crystal	case	method	remark	result
amorphous InGaZnO4 with 6.9 OH groups/nm²	Si atom (in Cl5Si2; bonded to 3 Cl and Si) of the adsorbed product of the step O-H* + Si2Cl6 → O-Si(SiCl3)Cl2* + HCl (SiCl3 = trichlorosilyl), adsorbed at an areal density of 0.86/nm²	PBEsol ΔSCF on r2SCAN+rVV10 geometries	its lab check passed, but had no case like this; one small patch, and a learned potential made the glass; the surface is metastable, as it has a lower form; the product may have lower forms	core-level Si 2p3/2 binding energy (from the vacuum level of the adsorbate-free surface, calibrated to one measured line) 107.70 eV
clean Si(100)-p(2×2) surface with asymmetric dimers	surface Si atom (bonded to 3 Si, and to N of the adsorbate; 0.2 Å below the adsorbate-free surface's top heavy atom) beside intact adsorbed SiMe3(NHSiMe3), adsorbed at an areal density of 0.85/nm²	PBEsol ΔSCF on r2SCAN+rVV10 geometries	its lab check passed, but had no case like this; at best metastable, as a reacted form is lower	core-level Si 2p3/2 binding energy (from the vacuum level of the adsorbate-free surface, calibrated to one measured line) 105.14 eV; core-level Si 2p3/2 binding-energy shift (relative to the substrate's own line) 0.80 eV